{"compound": "Li6Cd5SnSb4", "space_group": "P1", "system": "(10-2) surface", "method": "r2SCAN+rVV10", "surface formation energy [J m-2]": 0.6}
{"compound": "chalcopyrite zinc tin arsenide(213) surface", "space_group": "#122", "method": "DFT-r2SCAN", "remark": "may be polar", "surface formation energy [J m-2]": 0.8}
{"compound": "BaPt(100) surface", "space_group": "#225", "method": "DFT-r2SCAN", "surface formation energy [J m-2]": 0.4}
{"compound": "Hf2Nb9Tc", "space_group": "C2/m", "system": "(001) surface", "method": "DFT-r2SCAN", "surface formation energy [J m-2]": 1.9}
{"compound": "K2CoPt2S4(010) surface", "space_group": "#12", "method": "DFT-r2SCAN", "surface formation energy [J m-2]": 0.1}
{"compound": "yttrium scandate(02-21) surface", "space_group": "#148", "method": "r2SCAN+rVV10", "remark": "perhaps lowered by a distortion", "surface formation energy [J m-2]": 1.6}
{"compound": "Li3Pd2Be13(20-21) surface", "space_group": "#187", "method": "DFT-r2SCAN", "surface formation energy [J m-2]": 1.9}
{"compound": "KCu4Se3(103) surface", "space_group": "#123", "method": "DFT-r2SCAN", "remark": "perhaps lowered by a distortion", "surface formation energy [J m-2]": 0.3}
{"compound": "BaAgTiTaO6(110) surface", "space_group": "#216", "method": "DFT-r2SCAN", "surface formation energy [J m-2]": 1.2}
{"compound": "AgBiO2(120) surface", "space_group": "#29", "method": "r2SCAN+rVV10", "surface formation energy [J m-2]": 0.8}
{"compound": "VTc4Si3", "space_group": "I4/mcm", "system": "(001) surface", "method": "DFT-r2SCAN", "surface formation energy [J m-2]": 2.3}
{"compound": "K3As4OBr2Cl4F7(1-10) surface", "space_group": "#1", "method": "DFT-r2SCAN", "surface formation energy [J m-2]": 0.2}
{"compound": "ordered Ge0.2Si0.8C(312) surface", "space_group": "#82", "method": "DFT-r2SCAN", "remark": "may be polar", "surface formation energy [J m-2]": 3.1}
{"compound": "Ag2Bi4O6(CO3)", "space_group": "#42", "system": "(100) slab", "method": "r2SCAN+rVV10", "surface formation energy [J m-2]": 0.9}
{"compound": "lutetium monosulfide(10-11) surface", "space_group": "#187", "method": "DFT-r2SCAN", "surface formation energy [J m-2]": 1.1}
{"compound": "Ca3Mg6SnGeSi3(11-20) surface", "space_group": "#173", "method": "DFT-r2SCAN", "surface formation energy [J m-2]": 0.9}
{"compound": "Ca2Pd2Sn(11-3) surface", "space_group": "#15", "method": "DFT-r2SCAN", "surface formation energy [J m-2]": 0.9}
{"compound": "Ta2VRe2(110) surface", "space_group": "#139", "method": "DFT-r2SCAN", "surface formation energy [J m-2]": 3.2}
{"compound": "ordered Hf0.6Ti0.4NbO3N(201) surface", "space_group": "#4", "method": "DFT-r2SCAN", "surface formation energy [J m-2]": 1.4}
{"compound": "OsPtAl2(100) surface", "space_group": "#123", "method": "DFT-r2SCAN", "surface formation energy [J m-2]": 2.2}
{"compound": "WB6O12", "space_group": "Pnnm", "system": "(011) surface", "method": "DFT-r2SCAN", "surface formation energy [J m-2]": 0.6}
{"compound": "AgTe2", "space_group": "Pa-3", "system": "(201) surface", "method": "r2SCAN+rVV10", "surface formation energy [J m-2]": 0.4}
{"compound": "Be2Mn2Al3Rh5Se16(010) surface", "space_group": "#3", "method": "DFT-r2SCAN", "remark": "may be polar", "surface formation energy [J m-2]": 0.7}
{"compound": "BiAsTe2S(0001) surface", "space_group": "#160", "method": "r2SCAN+rVV10", "surface formation energy [J m-2]": 0.2}